{"compound": "amorphous In-Ga-Zn oxide (In:Ga:Zn = 5:1:6)", "system": "O atom (neighbours Zn at 2.02 Å (which has 4 O), Ga at 2.07 Å (5 O), Zn at 2.10 Å (4 O), In at 2.21 Å (5 O); 3.83 Å from the defect) at an O vacancy (charge +2; the missing O was bonded to 4 Zn; nearest metals Zn at 2.0 Å, Zn at 2.1 Å, Zn at 2.1 Å, Zn at 2.3 Å and Ga at 3.3 Å), 1 eV broadening, energy scale calibrated to ZnO's measured peak", "method": "LAK with a full core hole on r2SCAN geometries", "remark": "not checked against measurements; a learned potential made the glass", "absolute height of the 1st of 6 peaks in the oxygen K-edge absorption spectrum [Mb]": 0.64, "peak absorption cross section at the oxygen K edge (2nd peak out of 6) [Mb]": 0.79, "O K-edge XANES peak cross-section (peak 3 of 6) [Mb]": 0.71, "O K-edge XAS peak cross-section (peak 4 of 6) [Mb]": 0.67, "O K-edge XAS peak cross-section (peak 5 of 6) [Mb]": 0.71, "O K-edge XAS peak cross-section (peak 6 of 6) [Mb]": 0.36}
{"compound": "amorphous oxide with a metal composition of In:Ga:Zn = 2:1:3", "system": "O atom (neighbours Ga at 1.90 Å (which has 5 O), Zn at 1.99 Å (4 O), Zn at 2.03 Å (4 O), In at 2.61 Å (6 O)), defect-free, quenched sample 1, 1 eV broadening, energy scale calibrated to ZnO's measured peak", "method": "r2SCAN with half a core hole", "remark": "not checked against measurements; a learned potential made the glass", "absolute height of the 1st of 3 peaks in the oxygen K-edge absorption spectrum [Mb]": 1.25, "peak absorption cross section at the oxygen K edge (2nd peak out of 3) [Mb]": 1.01, "O K-edge XANES peak cross-section (peak 3 of 3) [Mb]": 0.46}
{"compound": "a-InGaO (In:Ga = 1:1)", "system": "O atom (neighbours Ga at 1.98 Å (which has 5 O), In at 2.03 Å (4 O), In at 2.16 Å (5 O); 2.78 Å from the defect) at an O vacancy (charge +2; the missing O was bonded to 1 In and 2 Ga; nearest metals In at 2.4 Å, Ga at 2.9 Å, In at 3.3 Å, Ga at 3.4 Å and Ga at 3.5 Å), 1 eV broadening, energy scale calibrated to ZnO's measured peak", "method": "r2SCAN with a full core hole", "remark": "not checked against measurements; a learned potential made the glass; includes a lasting rearrangement of the glass", "absolute height of the 1st of 2 peaks in the oxygen K-edge absorption spectrum [Mb]": 0.82, "peak absorption cross section at the oxygen K edge (2nd peak out of 2) [Mb]": 0.58}
{"compound": "a-GaZnO (Ga:Zn = 5:1)", "system": "O atom (of a hydroxyl; neighbours Ga at 1.86 Å (which has 5 O), Ga at 1.94 Å (5 O); H at 0.997 Å; 1.0 Å from the defect) at interstitial H (charge +1; as a hydroxyl; nearest metals Ga at 2.3 Å, Ga at 2.3 Å, Ga at 2.5 Å, Ga at 3.3 Å and Ga at 3.3 Å), 1 eV broadening, energy scale calibrated to ZnO's measured peak", "method": "r2SCAN with half a core hole", "remark": "not checked against measurements; a learned potential made the glass", "absolute height of the 1st of 3 peaks in the oxygen K-edge absorption spectrum [Mb]": 0.90, "peak absorption cross section at the oxygen K edge (2nd peak out of 3) [Mb]": 1.36, "O K-edge XANES peak cross-section (peak 3 of 3) [Mb]": 0.58}